Calculated properties

Formula  Space group  Method  Result
hexagonal RaLiP  P63/mmc  r2SCAN  Fröhlich α_e 0.98; large electron polaron binding energy 28.5 meV; electronic dielectric constant used for the polaron calculation 7.54; total (electronic + ionic) dielectric constant used for polaron modeling 24.2; average LO phonon energy 29 meV
orthorhombic GaInO3  Ibca  r2SCAN  Fröhlich α_e 1.11; large electron polaron binding energy 76.6 meV; Fröhlich coupling constant for holes 3.72; binding energy of the large hole polaron 267.1 meV; average LO phonon energy 68 meV; electronic dielectric constant used for the polaron calculation 4.19
MgNiF6  R-3  r2SCAN  Fröhlich α_e 6.82; Fröhlich coupling constant for holes 5.36; binding energy of the large hole polaron 357.2 meV; average LO phonon energy 61 meV; electronic dielectric constant used for the polaron calculation 2.98; total (electronic + ionic) dielectric constant used for polaron modeling 5.4
monoclinic NbPdSbO5  Pm  r2SCAN+rVV10  Fröhlich α_e 1.26; large electron polaron binding energy 81.6 meV; Fröhlich coupling constant for holes 2.45; binding energy of the large hole polaron 152.8 meV; average LO phonon energy 61 meV; total (electronic + ionic) dielectric constant used for polaron modeling 17.0